According to BEEF-vdW, a Ta_Cu^{×} center in CuRb2S4Ta (Fddd) (32 atoms per supercell, pure elements as reference) (remark: doubtful: it includes the strain energy of another functional's geometry) has a formation enthalpy of 1.21 eV.
At the PET-OMat-S (machine-learned potential) level, a Ti_In^{×} center in Fe4InTi (F-43m) (24 atoms per supercell, pure elements as reference) shows a formation enthalpy of -0.91 eV.
At the vdW-DF-cx level, a neutral O interstitial in LiCaGaF6 (P312) (27-atom cell, from the pure elements) (remark: doubtful: it includes the strain energy of another functional's geometry) shows a formation enthalpy of 2.21 eV.
According to r2SCAN meta-GGA, a neutral Tl interstitial in LiScTl2F6 (Fm-3m) (40-atom cell, from the pure elements) has a formation enthalpy of 4.84 eV.
At the BLYP level, the (001) face of CaLaSi2 (Cmcm) (6.6 Å thick layer) shows a work function Φ of 2.86 eV.
According to PET-MAD-S 1.6 (machine-learned potential), a V_Ba^{×} center in BaBi2Mg2 (I4/mmm) (45 atoms per supercell, pure elements as reference) has a formation enthalpy of 3.34 eV.
According to PET-OMat-S (machine-learned potential), a V_P^{×} center (site 6 of 6) in ordered InP0.75As0.125Sb0.125 (Pm) (32 atoms per supercell, pure elements as reference) has a formation enthalpy of 1.98 eV.
According to r2SCAN meta-GGA, a Br_O center in Cu2GdO4 (I4_1/a) (1-in-16 replacement) (remark: doubtful: it includes the strain energy of another functional's geometry) has a substitution energy of 3.08 eV.
As measured, undoped PtS (P42/mmc) has an optical gap of 0.8 eV (300 K, direct). At the DD-r2SCANH level, Mg substituting for Pt in PtS (P42/mmc) (6.25% Mg) shows a calculated widest gap in the density of states around EF of 1.163 eV and a calculated energy of the lowest unoccupied state relative to the highest occupied state of 1.163 eV.
At the rMS-RPBEl level, a V_Os^{×} center in O6OsSr2Ti (Fm-3m) (40 atoms per supercell, pure elements as reference) (remark: doubtful: it includes the strain energy of another functional's geometry) shows a formation enthalpy of 2.07 eV.
At the BLYP level, a Ba_La center in rhombohedral perovskite GaLaO3 (1-in-8 replacement) (remark: doubtful: it includes the strain energy of another functional's geometry) shows a substitution energy of 3.69 eV.
According to r2SCAN meta-GGA, a Pb_Sn center (site 4 of 4) in Ag9Cu3Sn4 (Pm) (1-in-8 replacement) (remark: doubtful) has an average DOS within approximately ±0.4 eV of the Fermi level of 0.280 states/eV per atom.
At the r2SCAN meta-GGA level, the (101) surface of RbCaCl3 (P4/mbm) (8.7 Å film) shows an ionization potential (IP) of 7.32 eV.
According to DFT (PBEsol), Ge2MgO7Sn (C2) has a mean clamped-ion dielectric constant of 3.676 and a polarization-averaged long-wavelength refractive index of 1.917.
At the GAM level, Au5Pd7 (C2/m) (remark: doubtful: it includes the strain energy of another functional's geometry) shows a heat of formation of -0.04 eV atom⁻¹.
According to DFT-LDA, Si2Sr (P-3m1) has an average DOS within approximately ±0.4 eV of the Fermi level of 0.242 states/eV per atom.